monoclinic gallia, Zn replacing Ga, charge 0, spin 1/2, on the Ga site with 4 O at a mean 1.84 Å, about Cs symmetry, nucleus: O with 3 Ga at 1.84 to 1.92 Å, 2.78 Å from the atom with the most spin, mean of 2 alike; r2SCAN on HSE06 geometries; ¹⁷O nuclear quadrupole coupling e²Qq/h 6.62 MHz; spin density integrated over the atom's Voronoi cell 0.024 electrons
alpha-quartz silicon(IV) oxide [P3$_2$21], interstitial B atom, charge +2, spin 1/2, about C1 symmetry, nucleus: O with 1 B at 1.48 Å and 2 Si at 1.77 to 1.79 Å, 1.48 Å from the atom with the most spin; r2SCAN on HSE06 geometries (remark: this charge is never the stable one); ¹⁷O nuclear quadrupole coupling e²Qq/h 6.43 MHz; spin density integrated over the atom's Voronoi cell 0.036 electrons
rutile titanium(IV) oxide [P4$_2$/mnm], Al replacing Ti, charge +1, spin 1, about Cs symmetry, nucleus: O with 2 Ti at 1.90 to 2.01 Å and 1 Al at 1.91 Å, 2.68 Å from the atom with the most spin; DD-PBE0 on HSE06 geometries (remark: the sign means little, as η is near 1); ¹⁷O nuclear quadrupole coupling e²Qq/h -1.80 MHz
m-zirconium oxide, Zr self-interstitial, charge -1, spin 1/2, about C1 symmetry, nucleus: O with 4 Zr at 2.14 to 2.26 Å, 2.15 Å from the atom with the most spin; PBEsol on HSE06 geometries (remark: the sign means little, as η is near 1); ¹⁷O nuclear quadrupole coupling e²Qq/h -0.63 MHz
monoclinic HfO2 [P21/c], interstitial W, charge -3, spin 1/2, about C1 symmetry, nucleus: O with 4 Hf at 2.11 to 2.26 Å, 3.64 Å from the atom with the most spin; r2SCAN on HSE06 geometries (remark: this charge is never the stable one); ¹⁷O nuclear quadrupole coupling e²Qq/h -0.99 MHz; spin density integrated over the atom's Voronoi cell 0.043 electrons
ordered Hf$_{0.5}$Zr$_{0.5}$O$_2$ [Pc], Fe replacing Hf, polar orthorhombic phase, Hf and Zr in alternate (001) planes, charge +2, spin 2, about C1 symmetry, nucleus: O with 1 Fe at 1.79 Å, 1 Zr at 2.53 Å and 1 Hf at 2.78 Å, 1.79 Å from the atom with the most spin; PBEsol on HSE06 geometries (remark: a lower, rearranged state exists; the ground state is unsure; the sign means little, as η is near 1); ¹⁷O nuclear quadrupole coupling e²Qq/h 4.98 MHz
wurtzite zinc monoxide, defect pair of In replacing Zn and the Zn vacancy, charge 0, spin 1/2, about C1 symmetry, nucleus: O with 4 Zn at 1.96 to 1.98 Å, 3.0 Å from the atom with the most spin; r2SCAN on HSE06 geometries; ¹⁷O nuclear quadrupole coupling e²Qq/h -0.61 MHz; spin density integrated over the atom's Voronoi cell 0.042 electrons
alpha-aluminium oxide, defect pair of F replacing O and the Al vacancy, charge 0, spin 1, about C1 symmetry, nucleus: O with 4 Al at 1.86 to 2.07 Å, 2.28 Å from the atom with the most spin; r2SCAN on HSE06 geometries; ¹⁷O nuclear quadrupole coupling e²Qq/h 3.32 MHz; spin density integrated over the atom's Voronoi cell 0.147 electrons